[PBEsol] InGaSTe (No. 6), -2% biaxial strain in the (001) plane: lowest optical phonon at the zone centre (negative if imaginary) = 36.96 cm⁻¹
[r2SCAN] ScPtAgIn (F-43m): lowest optical phonon at the zone centre (negative if imaginary) = 74.82 cm⁻¹, electrons' mean free path at 300 K = 5.579 nm
[PET-OMat-S (machine-learned potential)] ordered In0.6Al0.4P (No. 119): lowest optical phonon at the zone centre (negative if imaginary) = 57.56 cm⁻¹, mean lattice thermal conductivity at 300 K = 24.74 W/(m K), lattice thermal conductivity across the c axis at 300 K = 30.20 W/(m K), mean lattice thermal conductivity at 300 K with a single isotope of each element = 24.81 W/(m K)
[r2SCAN+D3(BJ)] TiTe3 (No. 11), at 4 GPa: lowest optical phonon at the zone centre (negative if imaginary) = 42.48 cm⁻¹
[MACE-MPA-0 (machine-learned potential)] CdZn2STe2 (No. 119): lowest optical phonon at the zone centre (negative if imaginary) = 35.60 cm⁻¹
[PET-MAD-S 1.6 (machine-learned potential)] Li3ScAs2 (P-3m1): lowest optical phonon at the zone centre (negative if imaginary) = 135.3 cm⁻¹
[PET-MAD-S 1.6+D3(BJ) (machine-learned potential)] AcZn2PN4 (No. 121): lowest optical phonon at the zone centre (negative if imaginary) = 145.1 cm⁻¹
[SevenNet-l3i5+D3(BJ) (machine-learned potential)] He (No. 223): lowest optical phonon at the zone centre (negative if imaginary) = 92.93 cm⁻¹